Computed values

Zn2CdPb (space group No. 216) by LAK -> ⟨vF⟩ 9.472 10⁵ m/s
Pb3SnI8 (space group No. 156) by rev-vdW-DF2 -> enthalpy of formation -0.91 eV per atom
BaSrZr2O6 (space group Pmm2), -1.5% uniaxial strain along [001] by GGA-PBEsol -> volume per atom 14.3 Å^3/atom
LaLuO3 (space group C2/m), +2% uniaxial strain along [100], other dimensions held by GGA-PBEsol -> theoretical direct gap Eg,dir 3.871 eV [lab value: unstrained LaLuO3 (perovskite, Pnma): optical gap = 5.6 eV]
zinc-blende ZnSe, (110) biaxial strain, ε∥ = -2.25%, ε⊥ = 0 by Stillinger-Weber (force field) -> energy difference ΔE with respect to the unstrained lattice 10.75 meV per atom, mean in-plane stress (negative in compression) -3.602 GPa
silicon dioxide (space group No. 5), +1% biaxial strain parallel to (001) by Tersoff (force field) -> energy difference ΔE with respect to the unstrained lattice 1.118 meV per atom, mean in-plane stress (negative in compression) 0.966 GPa
CrPTe4, sheet by DFT-LDA -> total magnetic moment per atom 0.45 Bohr magnetons per atom
ordered NaCl0.5Br0.5 (space group No. 38) by PET-OMAD-S (machine-learned potential) -> volume per atom 25.8 Å^3/atom